Q: What does r2SCAN+rVV10, for the best-conducting or the mean polarisation give for Zr$_3$Al$_3$C$_5$ in No. 194?
A: The photon energy for an interband contribution of 1 to the imaginary permittivity (light polarized along the best-conducting direction or polarization-averaged) is 1.21 eV and the lowest plasmon energy ħω_p (highest-conductivity or averaged polarization) is 1.08 eV.

Task: estimate the HSE06+D3 result for Sn(BF$_4$)$_2$ in No. 87.
Answer: volume 15.7 Å3/atom